First-principles data

- CoGe₂ (cobalt digermanide), slab cut parallel to the (100) plane, approximately 7 Å thick, with Pt on the outermost Co sites: DFT-LDA D(E) averaged from about 0.2 eV below to about 0.2 eV above E_F 0.548 states/eV per atom
- TiNb, (110) film, about 10 Å thick, with Ta for the outermost Nb: HSE D(E) averaged from about 0.2 eV below to about 0.2 eV above E_F 1.321 states/eV per atom
- Fe₅Ni, slab cut parallel to the (010) plane, slab thickness ca. 15 Å, Miller indices {110} in the underlying cubic lattice, Cr substitution at the outermost Fe positions: GGA-PBEsol (remark: doubtful) D(E) averaged from about 0.2 eV below to about 0.2 eV above E_F 1.288 states/eV per atom, spin polarisation of the electronic states near the Fermi level -0.86 %, largest local spin magnetic moment μ_spin 1.920 μ_B
- IrCu (C2/m): mTASK D(E) averaged from about 0.2 eV below to about 0.2 eV above E_F 0.968 states/eV per atom